| formula | symmetry | case | method | result |
|---|---|---|---|---|
| monoclinic HfO₂ | P2₁/c | carbon replacing oxygen paired with tantalum replacing hafnium, charge -2, spin 1/2, on the O site with 4 Hf at a mean 2.20 Å, about C1 symmetry, nucleus: Ta with 1 C at 2.03 Å and 6 O at 2.08 to 2.28 Å, part of the defect and with the most spin | DD-PBE0 on HSE06 geometries | atomic spin population (Voronoi partitioning) 0.599 electrons |
| 4H-SiC | - | beryllium replacing silicon paired with beryllium replacing silicon, 4H polytype, charge -1, spin 1/2, on the hexagonal site of Si and the hexagonal site of Si, about C1 symmetry, nucleus: Si with 4 C at 1.86 to 1.90 Å, 1.86 Å from the atom with the most spin | hybrid DFT (HSE06) | atomic spin population (Voronoi partitioning) 0.004 electrons; PAW-sphere s spin population of the atom -0.003 electrons; l = 1 component of the spin population in the atom's PAW sphere -0.006 electrons; Nd↑ − Nd↓ in the atom's PAW sphere 0.009 electrons |